crystal & functional & remark & log10 of the desorption rate constant in s⁻¹ (200 °C) & log10 of the desorption rate constant in s⁻¹ (300 °C) & log10 of the desorption rate constant in s⁻¹ (400 °C) \\
\hline
CH3C(O)NCH2_ads on copper (111) & detailed balance with unit sticking on r2SCAN+rVV10//rev-vdW-DF2 & the same calculation in rev-vdW-DF2 missed its lab check on binding energies & 0.1 & 3.3 & 5.6 \\